Simulation summary

PET-OMAD-S (machine-learned potential) gives vacancy-ordered double perovskite Rb2TiCl6 (Fm-3m) a ΔHf of -1.87 eV atom⁻¹. Experimentally, Rb2TiCl6 (Fm-3m) has a formation enthalpy of -1767 kJ/mol.